CdH2P2O7 (space group C2/c) was studied in r2SCAN shifted to the HSE06 gap, where its refractive index n (λ → ∞) equals 1.60, its high-frequency dielectric constant ε$_∞$ equals 2.55, its 589 nm refractive index equals 1.61, its long-wavelength birefringence equals 0.067, its birefringence Δn at 589 nm equals 0.068 and its Abbe no. equals 79.